Compound, System, Functional, Remark, Result
Fm-3m Ir2P(100) on R-3m MgB9N(0001), -, r²SCAN+rVV10, -, shortest distance across the interface 2.04 angstrom; interface dipole 0.90 eV
Ag(001)/B-terminated aluminium diboride-structured ScB2(0001), -, r²SCAN+rVV10, -, work of separation (WoS) 2.99 J m⁻²; work of adhesion (lesser of the work of separation and twice the metal surface energy) 2.59 J m⁻²; Young's contact angle 0 °; interfacial distance 1.99 angstrom
1T-PdTe2(0001) on a hexagonal Na3Sb(0001) substrate, -, r²SCAN+rVV10, this method failed a lab check: work of separation, work of interfacial separation 0.55 J m⁻²
Rh(111) on HfO2(210) (polar orthorhombic hafnia structure), -, r²SCAN+rVV10 with HSE06 band edges, -, n-type barrier height 3.23 eV
film of antifluorite Rh2P(111) on trigonal La2O3(0001), -, r²SCAN+rVV10 with HSE06 band edges, this method failed a lab check: a barrier's change between two metals on one substrate, n-type barrier height 2.26 eV; p-type barrier height 3.01 eV
Pd3Sn/β-Ga2O3(100), -, DFT (r2SCAN), -, energy per unit interface area 1.77 J m⁻²
nitrogen occupying the arsenic site at the boundary between the In0.25Ga0.75As layer and the underlying GaAs(001), 1.56×10¹⁴ cm⁻², DFT (r2SCAN), -, E_seg (relative to bulk GaAs) -0.17 eV; E_seg (relative to bulk In0.25Ga0.75As) 0.00 eV; solute energy within In0.25Ga0.75As referenced to that within GaAs -0.17 eV; band offset shift (In0.25Ga0.75As − GaAs) 0.04 eV
a-Tm0.9Ga0.1O1.5 in contact with GaN, -, r²SCAN with hybrid band edges, a learned potential made the glass; this method failed a lab check: barrier for electrons; 4f levels left out, conduction band discontinuity ΔE_c (positive if higher in Tm0.9Ga0.1O1.5) 1.216 eV
a-Nd0.7Ca0.3O1.35 in contact with GaN, -, dielectric-dependent PBE0, a learned potential made the glass; 4f levels left out, calculated energy gap of the insulator 4.962 eV
tetragonal AgGaS2(101)/trigonal Te(10-10) heterostructure, -, r²SCAN+rVV10 with HSE06 band edges, -, valence band discontinuity ΔE_v (positive if higher in AgGaS2) -1.00 eV; conduction band discontinuity ΔE_c (positive if higher in AgGaS2) 0.86 eV
Fddd SrN6(113) on F-43m InAs(110), -, r²SCAN+rVV10 with HSE06 band edges, -, valence band discontinuity ΔE_v (positive if higher in SrN6) -2.24 eV; conduction band discontinuity ΔE_c (positive if higher in SrN6) 2.38 eV
NiAl(110)/Hf-terminated orthorhombic perovskite-structured SrHfO3(010), -, r²SCAN+rVV10, this method failed a lab check: a work of adhesion's change between two substrates, work of separation (WoS) 1.31 J m⁻²; work of adhesion (lesser of the work of separation and twice the metal surface energy) 1.31 J m⁻²; Young's contact angle 110 °
monoclinic MoO2(10-1) on a NaTl-type LiGa(111) substrate, -, r²SCAN+rVV10, -, work of interfacial separation 1.03 J m⁻²; shortest distance across the interface 1.82 angstrom; contact potential difference Φ(MoO2) − Φ(LiGa) 1.62 eV
rhombohedral KSmS2(10-14)/orthorhombic BaZnF4(010) heterostructure, -, r²SCAN+rVV10 with HSE06 band edges, 4f levels left out, valence band discontinuity ΔE_v (positive if higher in KSmS2) 4.18 eV; conduction band discontinuity ΔE_c (positive if higher in KSmS2) 0.10 eV
body-centered tetragonal In(001) on a rhombohedral Ga3PO7(11-20) substrate, -, r²SCAN+rVV10, -, shortest distance across the interface 2.15 angstrom
arsenene on WSi2N4, -, r²SCAN+rVV10, -, E_bind 15.26 meV/Å^2; interlayer distance 3.524 angstrom; interface dipole 0.175 eV